Simulation summary

LDA predicts that Fe4Pt3Ni (space group P4/mmm) has a net magnetic moment of 1.59 μB/atom.
r²SCAN gives Mn2Fe2Pd3Ni (space group F222) (remark: doubtful: the cell and its end members may not have kept one structure) an energy of mixing from Mn4Pd3Ni and Fe4Pd3Ni in the I4/mmm structure of 53.43 meV/atom.
BEEF-vdW gives La2Ni2GeSi (space group P4mm) a density of states within about 0.4 eV of the Fermi level of 0.910 states/eV per atom.
GGA-PBEsol gives a Mg-for-Ir substitution (Mg_Ir) in IrGe4 (space group P3121) (sublattice concentration 1/6) a substitution energy of 2.63 eV.
mBEEF predicts that the (010) surface of ZrTaC2 (space group Pmmn) (6.8 Å film) has a surface energy of 1.33 J/m2.
r²SCAN gives a neutral S-site vacancy (V_S) (4-fold site) in CsPS3 (space group Immm) (supercell of 40 atoms) a mean outward shift of the defect site's first shell of neighbours of -0.044 Å and a largest shift of a host atom of 0.601 Å.
r2SCAN+SOC gives a neutral Zr-site vacancy (V_Zr) in Sc4ZrAg3 (space group P4/mmm) (relative to the pure elements, supercell of 32 atoms) (remark: doubtful: it includes the strain energy of another functional's geometry) a formation energy of 2.73 eV.
LDA gives the (100) surface of CaHOF (space group Pmn21) (7.0 Å film) an ionization energy of 6.34 eV.